amorphous 1:1:2 indium-gallium-zinc oxide, Ga atom (neighbours O at 1.85, 1.86 and 1.86 Å; H at 1.58 Å; nearest metal Zn at 2.89 Å; 1.58 Å from the defect) at interstitial H (charge -1; as H on metal; nearest metals Ga at 1.6 Å, Zn at 2.1 Å, Zn at 3.0 Å, In at 3.2 Å and Zn at 3.3 Å); HSE06 on r2SCAN geometries (remark: such values missed their lab check; a learned potential made the glass; usually not the lowest form at this charge; includes a lasting rearrangement of the glass); C_Q (e²qQ/h) of ⁷¹Ga -16.2 MHz; η (EFG) 0.34
Li2Pd in P6/mmm; DFT-PBEsol (remark: not checked against measurements; the phonons aren't converged; the lattice has imaginary phonons at 295 K in one or more functionals); ρλ along the a axis at constant λ 20.3 ×10⁻¹⁶ Ω m²; resistivity–mean free path product for transport along c, constant-λ approximation 7.19 ×10⁻¹⁶ Ω m²; (ρ₀λ)_avg, average over transport directions, constant mean free path 12.6 ×10⁻¹⁶ Ω m²
gaseous GeCl4(NMe3), name: tetrachloro(trimethylamine)germanium; ωB97M-V//ωB97X-D3(BJ) (remark: not checked against measurements); ionization energy without geometry relaxation 10.44 eV; adiabatic ionization energy (cation is a weakly bound complex of fragments) 7.65 eV; vertical electron affinity 0.70 eV; adiabatic electron affinity for forming the anion as weakly bound fragments 2.02 eV; VDE (fragmented anion, loosely held together) 3.25 eV
SiF3* → SiF2* + F* on Ir(211); harmonic transition-state theory on rev-vdW-DF2 (remark: this method missed its lab check on barriers); log10 k_fwd (s⁻¹) at 200 °C 1.7; log10 k_fwd (s⁻¹) at 300 °C 3.6; log10 k_fwd (s⁻¹) at 400 °C 4.9; log10 of the reverse rate constant in s⁻¹ at 300 °C, per site at unit coverages 7.2
hydroxylated Y2O3 (bixbyite) (111), 3.1 bridging OH/nm^2, reaction OH* + MeSO3H → O3SMe* + H2O (surface group's replacement), 1.94 nm² slab cell; rev-vdW-DF2//r2SCAN+rVV10 (remark: not checked against measurements; a barrierless path may exist; a higher saddle may lie on the way; a lower path may exist; the product isn't quite the equation's; the saddle covers only a later part of the step; the saddle may be that of another motion); Ea from the start of the path 0.01 eV; apparent barrier referenced to separated reactants -1.60 eV; reverse barrier height with respect to the products in their adsorbed state 0.75 eV; max(Ej − Ei) over all states i and later states j of the reaction path, including the desorbed state 0.98 eV
gas-phase dissociative electron attachment e⁻ + IrMeF → IrMe⁻ + F; CCSD(T)//ωB97X-D3(BJ) (remark: not checked against measurements; a ground state's spin is unsure); reaction threshold energy from thermochemistry at 0 K 2.85 eV
gas-phase reaction Ge(OiPr)4 + HF → GeF(OiPr)3 + iPrOH; PBE0-D3(BJ); magnitude of the imaginary frequency at the transition state 361 cm^-1; transition-state F-H bond length (bond being broken) 1.265 Å; transition-state Ge-O bond length (bond being broken) 1.892 Å; TS O-H bond distance (bond being made) 1.095 Å; TS Ge-F bond distance (bond being made) 2.186 Å
P–Hg pair (neutral atoms, isolated), lowest-energy spin-unrestricted solution found; scalar-relativistic r2SCAN; ⟨S²⟩ at 2 Å 0.76; ⟨S²⟩ at 2.2 Å 3.76; ⟨S²⟩ at 2.4 Å 3.76; ⟨S²⟩ at 2.6 Å 3.76
ALD surface step SiH4* + Br* → SiH3* + HBr* on Mo(110) with 6.2 nm⁻² of preadsorbed Br, simulation cell of 1.12 nm² in the surface plane; r2SCAN+rVV10//rev-vdW-DF2 (remark: not checked against measurements; an adsorbed state may be short-lived; it may split as it lands); surface reaction energy ΔE, each adsorbate in its own cell 1.61 eV
intermediate in the aqueous oxidation of the Si-H bond of Si(OH)2F-H by HO2⁻, 3 further explicit waters, etchant at 1 mol/L, multistep oxidation; at this point: adduct; ωB97M-V/SMD//B3LYP-D4; Wiberg bond index of the Si–H bond to the leaving group 0.78; IAO partial charge of the central Si 1.67 e; net atomic charge of the leaving H from IAO population analysis -0.27 e
amorphous 3:1:2 indium-gallium-zinc oxide, O atom (neighbours Ga at 1.79 Å (which has 4 O), Zn at 1.94 Å (4 O), Zn at 2.05 Å (4 O)), non-defective cell, melt-quench realization 4, spectrum broadened by 1 eV, photon energies calibrated using the experimental ZnO peak; LAK with a full core hole on r2SCAN geometries (remark: such values missed their lab check; a learned potential made the glass); E_onset (O K-edge, σ = 0.25 Mb) 532.16 eV; center of gravity of the O K-edge absorption from 528 to 548 eV 538.62 eV; 1st peak energy in O K-XANES (of 3 peaks) 534.1 eV; O K-edge NEXAFS peak energy (2nd peak out of 3) 536.3 eV; hν at O K-edge XAS peak 3 of 3 539.3 eV
tetragonal PbTiO3 in P4mm, interstitial N; DD-RSH-CAM (remark: this charge state isn't settled); dNN(N–O) at q = +3 1.23 Å; dNN(N–O) at q = 0 1.32 Å; dNN(N–O) at q = -1 1.42 Å; dNN(N–Ti) at q = -3 1.87 Å